Relaxed structures from a DFT study of these cases:
- an O vacancy with added 2 H near the interface of amorphous SiO2 on β-Ga2O3(-201)
- an O vacancy near the interface of amorphous SiO2 on β-Ga2O3(-201)

They can include metastable forms and reference structures, such as a clean host or a free molecule. Learned potentials proposed many of the starting structures, and made any amorphous part.

A periodic cell (Ga60H2O155Si33, charge +2), relaxed in r2SCAN:
250
Lattice="10.5862 0 0 0.3246 10.5813 0 0 0 27.0751" pbc="T T T"
Ga 4.122 6.882 0.273
Ga 8.035 0.635 0.357
Ga 10.308 2.908 0.616
Ga 1.786 4.798 0.654
O 9.822 1.129 0.846
O 3.539 5.21 0.83
O 5.854 7.218 0.871
O 8.092 9.436 0.891
O 8.967 6.522 1.03
O 1.466 3.064 1.119
O 2.11 0.315 1.243
Ga 6.411 8.882 1.269
O 10.774 8.887 1.266
O 6.995 1.677 1.417
O 6.332 4.517 1.436
O 3.09 8.026 1.41
O 4.157 2.425 1.468
O 5.186 10.156 1.536
O 9.127 3.866 1.587
O 0.878 5.997 1.698
Ga 4.592 4.143 2.179
Ga 0.198 0.116 2.268
Ga 5.363 1.264 2.322
Ga 7.483 3.284 2.288
Ga 6.629 6.151 2.284
Ga 9.06 8.518 2.276
Ga 2.517 2.143 2.393
Ga 1.502 7.592 2.399
Ga 3.562 9.653 2.408
Ga 9.729 5.491 2.504
O 7.229 8.049 2.962
O 0.834 1.562 3.323
O 1.732 9.362 3.327
O 9.571 10.1 3.28
O 5.828 2.934 3.443
O 3.026 3.725 3.405
O 7.986 5.353 3.427
O 5.122 5.735 3.368
O 10.06 7.325 3.4
O 3.531 0.802 3.452
O 6.396 0.179 3.664
O 8.555 2.346 3.692
O 4.553 8.617 3.701
O 0.145 4.442 3.757
O 2.33 6.61 3.802
Ga 8.076 0.66 4.158
Ga 10.27 2.729 4.178
Ga 1.871 4.878 4.182
Ga 4.071 6.931 4.209
Ga 6.23 9.104 4.217
Ga 5.649 3.151 5.233
Ga 1.579 9.502 5.198
Ga 3.459 1.018 5.274
Ga 7.82 5.28 5.253
Ga 9.974 7.389 5.251
O 5.123 1.504 5.899
O 7.312 3.639 5.91
O 9.483 5.74 5.909
O 1.047 7.867 5.863
O 3.238 9.941 5.862
O 0.115 0.11 6.044
O 6.645 6.48 6.02
O 8.791 8.595 5.993
O 7.942 0.79 6.062
O 2.309 2.206 6.09
O 10.145 2.877 6.071
O 4.503 4.324 6.082
O 1.716 4.988 6.068
O 3.888 7.116 6.074
O 6.067 9.248 6.057
Ga 5.092 5.886 7.041
Ga 2.116 6.763 7.023
Ga 7.26 8.009 7.045
Ga 9.46 10.113 7.035
Ga 6.158 0.431 7.069
Ga 0.756 1.628 7.084
Ga 8.374 2.52 7.051
Ga 2.936 3.754 7.057
Ga 10.566 4.623 7.052
Ga 4.271 8.886 7.059
O 5.498 7.649 8.043
O 9.564 1.31 8.114
O 1.166 3.393 8.134
O 3.308 5.507 8.06
O 0.594 6.154 8.118
O 2.727 8.288 8.11
O 7.668 9.76 8.062
O 4.931 10.416 8.123
O 6.821 1.949 8.188
O 9.025 4.025 8.161
O 8.286 6.955 8.319
O 10.451 9.061 8.311
O 1.759 0.597 8.402
O 3.935 2.727 8.397
O 6.114 4.86 8.362
Ga 7.845 5.25 8.783
Ga 10.01 7.36 8.825
Ga 3.465 1.028 8.939
Ga 5.635 3.169 8.868
Ga 1.566 9.483 8.892
Ga 5.265 7.86 9.849
Ga 9.373 1.508 9.95
Ga 3.058 5.735 9.857
Ga 7.458 9.922 9.884
Ga 1.035 3.508 9.966
O 4.741 6.185 10.397
O 6.954 8.251 10.47
O 9.109 10.447 10.463
O 0.453 1.91 10.645
O 2.684 4.074 10.594
O 1.986 6.972 10.649
O 4.083 9.026 10.579
O 5.897 0.45 10.746
O 7.702 5.318 10.708
O 9.835 7.406 10.689
O 3.37 1.299 10.823
O 5.53 3.403 10.835
O 10.494 4.731 10.839
O 1.277 9.624 10.754
O 8.181 2.62 10.959
Ga 5.842 5.19 11.434
Ga 8.07 7.162 11.572
Ga 6.583 1.866 11.699
Ga 8.954 4.212 11.731
Ga 0.566 6.33 11.683
Ga 10.201 9.43 11.657
Ga 3.56 2.932 11.803
Ga 2.618 8.482 11.758
Ga 4.626 10.397 11.765
Ga 1.406 0.858 12.053
O 8.706 8.754 12.484
O 6.408 6.516 12.552
O 2.962 10.167 12.661
O 10.319 0.37 12.835
O 0.824 7.974 12.816
O 2.029 2.483 12.902
O 8.982 6.043 12.936
O 3.681 7.381 12.898
O 7.482 0.844 13.035
O 5.016 2.144 12.987
O 1.596 5.306 12.958
O 5.657 9.488 13.088
O 9.689 3.227 13.155
O 4.352 4.559 13.166
Ga 7.442 9.647 13.427
Ga 0.847 3.739 13.608
Ga 5.428 7.7 13.639
Ga 9.102 1.519 13.663
H 6.737 3.801 13.722
Ga 3.135 5.974 13.909
Si 5.315 3.447 13.958
Si 8.465 6.761 14.403
Si 0.677 7.952 14.445
O 7.326 7.975 14.415
O 9.826 7.46 14.954
O 1.139 9.381 14.979
O 1.68 6.816 15.096
O 4.678 7.095 15.235
O 8.384 1.785 15.315
O 0.507 4.306 15.316
O 7.881 5.62 15.379
O 4.999 3.388 15.525
H 8.416 4.851 15.606
O 2.984 5.015 15.805
Si 1.365 5.449 16.016
O 9.582 10.11 16.168
Si 0.589 9.968 16.384
Si 8.259 0.754 16.538
O 2.727 2.674 16.635
Si 3.837 3.812 16.582
O 0.954 0.795 16.739
Si 4.768 7.79 16.704
O 6.802 0.096 16.884
O 3.852 9.138 16.889
O 6.308 8.206 17.041
O 0.825 5.835 17.444
O 0.87 8.829 17.471
Si 1.954 1.685 17.648
O 8.815 1.438 17.876
O 4.171 6.81 17.855
O 4.384 4.273 18.017
Si 6.735 9.482 17.955
O 8.157 3.978 18.162
O 3.115 0.805 18.311
Si 3.837 9.833 18.382
O 6.411 5.886 18.7
O 1.189 2.531 18.759
Si 4.818 5.667 18.796
O 9.075 6.314 18.764
Si 8.323 2.552 18.91
Si 10.678 6.079 18.888
O 8.011 9.214 18.92
O 5.396 9.784 18.86
Si 7.851 5.292 19.081
Si 1.095 8.829 19.076
O 2.666 9.161 19.3
O 6.883 2.156 19.548
O 0.793 7.337 19.591
O 10.552 9.851 19.674
O 0.387 4.798 19.775
O 9.489 2.635 20.028
Si 0.403 3.21 19.998
Si 8.989 9.625 20.161
O 4.288 5.764 20.312
O 7.785 4.829 20.622
O 8.044 0.333 20.894
Si 6.866 1.432 21.016
O 5.434 0.741 21.3
O 9.077 8.481 21.299
O 1.097 2.989 21.406
O 3.242 10.239 21.728
Si 4.358 5.493 21.937
O 3.469 2.269 22.03
Si 7.236 4.212 22.025
Si 4.056 0.784 22.147
O 7.282 2.586 22.077
O 5.671 4.586 22.196
O 2.97 4.75 22.343
Si 2.293 3.289 22.442
O 0.831 8.771 22.542
Si 9.771 8.626 22.763
Si 2.114 9.743 22.841
O 4.499 6.81 22.871
O 8.214 4.845 23.141
O 1.165 0.558 23.341
O 9.232 10 23.472
O 9.266 7.311 23.569
O 4.407 0.561 23.712
O 1.612 3.044 23.91
O 3.021 9.141 24.032
Si 8.228 6.156 24.096
O 6.698 6.587 24.244
Si 5.203 7.173 24.32
Si 0.943 1.676 24.462
O 5.528 8.767 24.501
Si 4.371 9.862 24.615
O 9.933 1.607 24.758
Si 8.996 0.245 24.863
O 8.694 5.726 25.573
O 4.263 6.737 25.551
O 7.682 0.718 25.65
O 1.655 1.333 25.886
O 9.967 9.714 25.879
O 4.103 10.366 26.138
O 10.777 7.216 26.283
O 1.832 9.284 26.376
Si 2.286 0.081 26.69
O 10.725 4.635 26.7
Si 9.756 6.017 26.724
Si 0.362 8.758 26.678

A periodic cell (Ga60H2O155Si33, charge +2), relaxed in r2SCAN:
250
Lattice="10.5862 0 0 0.3246 10.5813 0 0 0 27.0751" pbc="T T T"
Ga 4.102 6.833 0.322
Ga 8.005 0.599 0.373
Ga 10.279 2.893 0.625
Ga 1.773 4.765 0.684
O 9.791 1.113 0.844
O 3.522 5.167 0.879
O 5.832 7.175 0.903
O 8.066 9.399 0.893
O 8.983 6.542 1.05
O 2.069 0.343 1.234
O 1.428 3.044 1.155
Ga 6.39 8.842 1.289
O 10.771 8.892 1.261
O 6.96 1.642 1.423
O 3.042 8.005 1.389
O 4.125 2.386 1.481
O 6.31 4.483 1.462
O 5.149 10.113 1.509
O 9.092 3.856 1.581
O 0.851 5.974 1.697
Ga 4.573 4.092 2.217
Ga 0.164 0.087 2.272
Ga 5.329 1.215 2.323
Ga 7.459 3.243 2.296
Ga 6.6 6.113 2.324
Ga 9.048 8.461 2.262
Ga 2.487 2.1 2.414
Ga 1.481 7.554 2.42
Ga 3.535 9.614 2.397
Ga 9.711 5.459 2.522
O 7.215 8.002 2.971
O 0.806 1.517 3.338
O 1.719 9.317 3.326
O 9.539 10.056 3.268
O 3.005 3.671 3.431
O 7.976 5.321 3.448
O 5.103 5.681 3.402
O 10.06 7.29 3.412
O 3.508 0.743 3.455
O 5.801 2.879 3.455
O 6.364 0.118 3.649
O 8.533 2.297 3.681
O 4.537 8.556 3.683
O 10.717 4.397 3.76
O 2.317 6.553 3.805
Ga 8.042 0.61 4.15
Ga 10.242 2.688 4.186
Ga 1.855 4.824 4.214
Ga 4.052 6.881 4.238
Ga 6.207 9.048 4.231
Ga 5.621 3.08 5.249
Ga 1.566 9.417 5.2
Ga 3.446 0.933 5.285
Ga 7.801 5.215 5.276
Ga 9.962 7.308 5.266
O 5.111 1.422 5.9
O 7.295 3.563 5.901
O 9.471 5.658 5.928
O 1.036 7.785 5.88
O 3.224 9.852 5.862
O 0.086 0.024 6.021
O 6.616 6.405 6.033
O 8.761 8.501 5.995
O 7.91 0.711 6.05
O 2.296 2.131 6.086
O 10.119 2.805 6.079
O 4.474 4.248 6.092
O 1.697 4.913 6.094
O 3.871 7.035 6.097
O 6.042 9.168 6.068
Ga 8.336 2.448 7.05
Ga 9.426 10.024 7.004
Ga 6.126 0.356 7.099
Ga 0.738 1.544 7.054
Ga 2.927 3.661 7.085
Ga 10.541 4.539 7.089
Ga 5.077 5.796 7.069
Ga 2.103 6.67 7.052
Ga 7.23 7.922 7.065
Ga 4.255 8.804 7.083
O 9.527 1.2 8.073
O 1.147 3.3 8.141
O 3.292 5.411 8.088
O 0.573 6.072 8.147
O 5.475 7.566 8.074
O 2.717 8.193 8.124
O 7.645 9.666 8.064
O 4.887 10.344 8.123
O 6.82 1.867 8.201
O 8.989 3.929 8.194
O 8.258 6.849 8.33
O 10.412 8.973 8.304
O 1.712 0.506 8.363
O 3.936 2.626 8.415
O 6.101 4.754 8.354
Ga 9.972 7.273 8.823
Ga 5.63 3.075 8.929
Ga 7.806 5.156 8.85
Ga 1.541 9.39 8.85
Ga 3.412 0.937 8.969
Ga 9.358 1.326 9.88
Ga 3.09 5.562 9.9
Ga 5.253 7.749 9.896
Ga 7.436 9.791 9.893
Ga 1.043 3.387 9.984
O 4.769 6.054 10.423
O 6.967 8.105 10.47
O 9.102 10.29 10.491
O 0.365 1.818 10.635
O 2.675 3.917 10.636
O 5.922 0.321 10.721
O 2.04 6.825 10.718
O 9.823 7.307 10.712
O 4.167 8.96 10.679
O 1.309 9.461 10.708
O 3.13 1.169 10.803
O 5.684 3.292 10.846
O 10.475 4.619 10.844
O 7.718 5.203 10.771
O 8.279 2.327 11.244
Ga 7.986 7.013 11.596
Ga 10.218 9.175 11.614
Ga 5.605 5.02 11.684
Ga 0.569 6.214 11.659
Ga 2.692 8.388 11.738
Ga 6.403 1.737 11.796
Ga 8.944 4.13 11.752
Ga 1.477 0.693 11.902
Ga 4.635 10.446 11.946
Ga 3.527 2.806 12.036
O 8.68 8.599 12.543
O 10.373 0.172 12.675
O 4.804 1.603 12.749
O 6.375 6.39 12.664
O 2.936 10.01 12.713
O 0.727 7.862 12.832
Ga 9.117 1.425 12.87
O 1.908 2.319 12.945
O 4.239 4.415 12.894
O 1.439 5.163 12.997
O 8.914 5.888 13.011
O 3.658 7.264 12.967
O 5.703 9.358 13.164
O 7.457 0.781 13.277
O 9.618 3.161 13.28
Ga 7.47 9.536 13.511
Ga 3.099 5.692 13.641
Ga 0.807 3.563 13.72
H 6.83 3.819 13.691
Ga 5.372 7.62 13.705
Si 8.469 6.665 14.39
Si 0.613 7.9 14.464
O 7.354 7.82 14.553
O 0.902 9.392 14.947
O 1.69 6.84 15.053
O 9.81 7.258 15.059
Si 6.905 3.796 15.154
O 0.647 4.231 15.42
O 7.918 5.239 15.42
O 4.788 7.204 15.378
O 9.207 0.304 15.667
O 7.645 2.481 15.659
O 3.089 5.112 15.746
O 5.487 4.019 15.847
Si 1.456 5.494 15.976
Si 0.464 10.396 16.132
O 1.076 1.125 16.345
H 8.307 5.212 16.322
Si 8.085 1.146 16.502
O 3.171 2.733 16.49
Si 4.049 4.066 16.603
Si 4.796 7.988 16.759
O 6.799 0.28 16.938
O 3.86 9.336 16.85
O 6.329 8.408 17.156
Si 2.051 1.949 17.371
O 0.843 5.961 17.363
O 0.49 9.473 17.441
O 8.886 1.641 17.795
O 4.174 7.082 17.966
Si 6.693 9.705 18.046
O 8.095 4.123 18.134
O 4.261 4.525 18.133
O 2.952 0.987 18.272
Si 3.754 10.042 18.328
O 1.234 2.928 18.368
O 9.045 6.404 18.652
O 6.379 6.02 18.764
Si 10.673 6.266 18.773
Si 8.414 2.709 18.901
Si 4.764 5.902 18.886
O 5.307 10.044 18.861
Si 0.941 9.173 18.973
O 7.954 9.455 19.03
Si 7.825 5.43 19.108
O 2.537 9.354 19.168
O 0.647 7.638 19.346
O 7.01 2.247 19.557
O 0.457 5.05 19.739
Si 0.572 3.441 19.776
O 10.501 10.105 19.823
O 9.66 2.834 19.904
Si 8.958 9.787 20.278
O 4.253 6.009 20.4
O 7.845 4.934 20.628
Si 6.874 1.572 21.048
O 8.035 0.464 21.067
O 1.383 3.079 21.091
O 5.415 0.919 21.23
O 9.072 8.558 21.32
O 3.257 10.325 21.722
Si 7.247 4.352 22.04
Si 4.348 5.634 21.998
O 7.269 2.734 22.092
Si 4.096 0.836 22.171
O 3.512 2.322 22.248
O 5.69 4.747 22.163
Si 2.306 3.364 22.391
O 2.99 4.828 22.375
O 0.856 8.819 22.546
Si 9.798 8.674 22.779
Si 2.135 9.805 22.84
O 4.495 6.912 22.972
O 8.234 4.946 23.154
O 1.167 0.608 23.343
O 9.238 10.033 23.482
O 9.298 7.363 23.587
O 4.589 0.476 23.663
O 1.417 3.131 23.748
O 3.058 9.208 24.02
Si 8.25 6.234 24.139
O 6.716 6.657 24.282
Si 0.873 1.753 24.419
Si 5.204 7.189 24.437
O 9.876 1.629 24.744
Si 4.393 9.911 24.659
O 5.496 8.763 24.76
Si 8.967 0.256 24.885
O 8.72 5.784 25.6
O 4.255 6.636 25.604
O 7.648 0.714 25.665
O 1.599 1.469 25.857
O 9.927 9.707 25.887
O 4.052 10.555 26.107
O 0.237 7.234 26.3
O 1.803 9.394 26.333
Si 2.232 0.203 26.67
O 10.725 4.633 26.706
Si 0.37 8.788 26.679
Si 9.795 6.04 26.753

A periodic cell (Ga60H2O155Si33, charge +2), relaxed in r2SCAN:
250
Lattice="10.5862 0 0 0.3246 10.5813 0 0 0 27.0751" pbc="T T T"
Ga 4.099 6.86 0.323
Ga 8.01 0.613 0.366
Ga 10.287 2.9 0.608
Ga 1.774 4.78 0.669
O 9.796 1.122 0.843
O 3.524 5.185 0.865
O 5.835 7.193 0.899
O 8.069 9.415 0.893
O 8.971 6.531 1.031
O 1.435 3.055 1.14
O 2.067 0.341 1.243
Ga 6.392 8.86 1.284
O 10.762 8.891 1.264
O 6.968 1.652 1.424
O 6.313 4.494 1.45
O 3.049 8.019 1.405
O 4.13 2.399 1.475
O 5.155 10.129 1.52
O 9.102 3.858 1.576
O 0.859 5.987 1.691
Ga 4.575 4.11 2.201
Ga 0.173 0.102 2.267
Ga 5.334 1.233 2.321
Ga 7.464 3.258 2.285
Ga 6.608 6.126 2.306
Ga 9.048 8.487 2.268
Ga 2.491 2.118 2.406
Ga 1.478 7.569 2.415
Ga 3.539 9.63 2.404
Ga 9.717 5.471 2.501
O 7.219 8.021 2.97
O 0.813 1.536 3.331
O 1.721 9.333 3.327
O 9.546 10.078 3.268
O 5.805 2.898 3.448
O 3.009 3.691 3.419
O 7.981 5.337 3.43
O 5.109 5.699 3.388
O 10.061 7.305 3.402
O 3.513 0.763 3.456
O 6.368 0.141 3.654
O 8.535 2.321 3.681
O 4.539 8.577 3.692
O 10.72 4.42 3.752
O 2.317 6.573 3.806
Ga 8.047 0.634 4.142
Ga 10.248 2.709 4.169
Ga 1.86 4.842 4.204
Ga 4.056 6.897 4.227
Ga 6.213 9.068 4.226
Ga 5.628 3.106 5.241
Ga 1.58 9.436 5.197
Ga 3.463 0.953 5.283
Ga 7.808 5.243 5.254
Ga 9.968 7.333 5.254
O 5.123 1.451 5.907
O 7.301 3.593 5.892
O 9.476 5.683 5.916
O 1.038 7.809 5.882
O 3.235 9.876 5.868
O 0.103 0.051 6.011
O 7.922 0.744 6.044
O 6.625 6.431 6.022
O 8.77 8.54 5.972
O 2.318 2.155 6.085
O 10.138 2.83 6.063
O 4.474 4.273 6.074
O 1.706 4.93 6.086
O 3.876 7.055 6.089
O 6.048 9.198 6.066
Ga 0.76 1.567 7.037
Ga 8.351 2.476 7.027
Ga 2.114 6.688 7.042
Ga 7.237 7.963 7.044
Ga 9.44 10.053 6.987
Ga 6.139 0.39 7.102
Ga 2.946 3.682 7.086
Ga 10.56 4.56 7.068
Ga 5.078 5.82 7.052
Ga 4.267 8.827 7.085
O 9.552 1.234 8.048
O 1.165 3.319 8.139
O 3.294 5.426 8.085
O 0.583 6.091 8.132
O 5.484 7.583 8.066
O 2.728 8.211 8.121
O 7.661 9.709 8.06
O 4.905 10.367 8.133
O 6.849 1.896 8.213
O 9.006 3.957 8.17
O 6.098 4.768 8.318
O 8.282 6.907 8.279
O 10.426 9.02 8.3
O 1.734 0.537 8.357
O 3.964 2.65 8.431
Ga 7.806 5.211 8.738
Ga 9.996 7.309 8.793
Ga 1.563 9.42 8.839
Ga 3.432 0.962 8.982
Ga 5.659 3.099 8.953
Ga 9.395 1.36 9.844
Ga 3.09 5.575 9.901
Ga 5.265 7.754 9.892
Ga 7.432 9.855 9.888
Ga 1.089 3.376 9.981
O 4.778 6.052 10.407
O 6.975 8.159 10.44
O 9.097 10.368 10.507
O 0.387 1.821 10.633
O 2.706 3.92 10.646
O 7.744 5.3 10.627
O 5.921 0.376 10.736
O 2.037 6.82 10.728
O 9.866 7.346 10.67
O 4.179 8.959 10.688
O 1.334 9.495 10.697
O 3.12 1.181 10.816
O 5.763 3.32 10.874
O 10.534 4.583 10.895
O 8.376 2.41 11.289
Ga 8.006 7.056 11.532
Ga 8.892 4.237 11.594
Ga 10.241 9.182 11.568
Ga 5.545 5.027 11.722
Ga 0.564 6.22 11.701
Ga 2.718 8.358 11.762
Ga 1.496 0.659 11.875
Ga 6.366 1.766 11.869
Ga 4.651 10.427 11.971
Ga 3.486 2.815 12.088
O 8.709 8.625 12.489
O 6.434 6.365 12.606
O 10.399 0.175 12.677
O 2.953 9.995 12.721
Ga 9.113 1.383 12.788
O 4.757 1.599 12.774
O 9.043 5.904 12.839
O 0.805 7.887 12.803
O 4.216 4.411 12.928
O 1.837 2.325 12.955
O 1.464 5.169 13.041
O 3.725 7.227 12.951
O 7.463 0.77 13.246
O 5.744 9.333 13.17
H 7.075 3.587 13.525
Ga 7.512 9.495 13.528
O 9.477 3.143 13.597
Ga 3.126 5.719 13.748
Ga 5.454 7.573 13.715
Ga 0.847 3.59 13.796
Si 8.542 6.551 14.345
Si 0.663 7.917 14.436
O 7.41 7.728 14.485
Si 8.128 3.618 14.582
O 9.858 7.274 14.947
O 0.954 9.401 14.934
O 8.21 5.135 15.131
O 1.724 6.853 15.066
O 4.77 7.19 15.358
O 0.586 4.272 15.454
O 7.864 2.443 15.625
O 9.163 0.138 15.719
O 3.046 5.085 15.772
O 5.388 3.86 16.037
Si 1.427 5.524 16.01
Si 0.438 10.302 16.167
O 0.964 1.075 16.418
Si 8.105 1.09 16.517
O 2.968 2.739 16.547
H 6.121 3.924 16.663
Si 3.929 4.011 16.705
Si 4.77 7.973 16.745
O 3.819 9.313 16.843
O 6.751 0.308 16.919
O 6.299 8.422 17.126
O 0.824 5.99 17.393
O 0.497 9.327 17.434
Si 1.93 1.895 17.45
O 8.858 1.553 17.851
O 4.136 7.067 17.943
Si 6.654 9.72 18.024
O 8.015 4.025 18.146
O 4.051 4.516 18.238
O 2.88 0.938 18.303
Si 3.709 9.999 18.331
O 1.106 2.836 18.464
O 8.97 6.363 18.638
O 6.292 5.923 18.687
Si 10.589 6.234 18.786
O 5.267 10.032 18.849
Si 8.337 2.638 18.925
Si 4.683 5.888 18.891
Si 7.753 5.367 19.049
Si 0.914 9.096 18.99
O 7.915 9.469 19.013
O 2.512 9.278 19.177
O 0.573 7.585 19.412
O 6.921 2.167 19.556
O 0.354 5.005 19.739
Si 0.448 3.402 19.843
O 10.476 10.076 19.791
O 9.542 2.792 19.978
Si 8.93 9.78 20.26
O 4.232 6.066 20.418
O 7.749 4.932 20.596
O 8.027 0.454 21.072
Si 6.834 1.531 21.063
O 1.246 3.09 21.176
O 5.399 0.837 21.282
O 9.037 8.557 21.312
O 3.223 10.302 21.72
Si 7.19 4.344 22.013
Si 4.311 5.642 21.999
O 3.471 2.33 22.122
O 7.212 2.724 22.081
Si 4.042 0.835 22.161
O 5.635 4.736 22.177
Si 2.275 3.366 22.389
O 2.949 4.833 22.362
O 0.823 8.809 22.541
Si 9.764 8.671 22.768
Si 2.101 9.792 22.839
O 4.461 6.916 22.977
O 8.186 4.947 23.12
O 1.139 0.601 23.335
O 9.222 10.032 23.485
O 9.264 7.361 23.578
O 4.456 0.56 23.698
O 1.467 3.111 23.793
O 3.018 9.204 24.03
Si 8.219 6.223 24.118
O 6.692 6.659 24.298
Si 0.881 1.738 24.428
Si 5.19 7.22 24.419
Si 4.354 9.921 24.649
O 5.496 8.806 24.666
O 9.88 1.634 24.755
Si 8.962 0.263 24.88
O 8.71 5.756 25.571
O 4.241 6.713 25.608
O 7.645 0.726 25.663
O 1.604 1.433 25.863
O 9.923 9.72 25.891
O 4.05 10.499 26.135
O 10.793 7.235 26.285
O 1.796 9.367 26.354
Si 2.23 0.173 26.68
O 10.723 4.637 26.696
Si 9.773 6.032 26.728
Si 0.351 8.783 26.678
